Computed values

Sn2GeSi5C4 (space group Pm) by PET-MAD-S 1.6 (machine-learned potential) -> frequency of the highest optical mode at Γ in the computed cell 985.1 cm-1
rock salt lithium bromide by DFT-r2SCAN -> frequency of the highest optical mode at Γ in the computed cell 191.3 cm-1
Cu3AgCl4 (space group P-43m) by PET-OMAD-S (machine-learned potential) -> frequency of the highest optical mode at Γ in the computed cell 242.8 cm-1, ΔH_mix relative to CuCl (F-43m) and AgCl (F-43m) 6.438 meV/atom
A15 Nb3Pb (space group Pm-3n) by PET-OMat-S (machine-learned potential) -> frequency of the highest optical mode at Γ in the computed cell 167.6 cm-1